{"formula": "MgTaN2", "sg": "I41/amd", "xc": "r²SCAN", "volume [Å³ per atom]": 10.2}
{"formula": "Ba3Pd3Ga2SiGe6", "sg": "Fmm2", "xc": "GGA-PBEsol", "volume [Å³ per atom]": 21.1}
{"formula": "Cu4Si", "sg": "I4/m", "xc": "GGA-PBEsol", "volume [Å³ per atom]": 11.5}
{"formula": "chalcopyrite CuBSe2", "xc": "GGA-PBEsol", "volume [Å³ per atom]": 16.6}
{"formula": "ScIn3Cr2O12", "sg": "Amm2", "xc": "GGA-PBEsol", "volume [Å³ per atom]": 12.1}
{"formula": "CaMgSn2P4O16", "sg": "C2/m", "xc": "r²SCAN", "volume [Å³ per atom]": 12.1}
{"formula": "Ti4CrN4", "sg": "I4/m", "xc": "r²SCAN", "volume [Å³ per atom]": 10.2}
{"formula": "CuInGeSe4", "sg": "C2", "xc": "HSE06", "volume [Å³ per atom]": 26.0}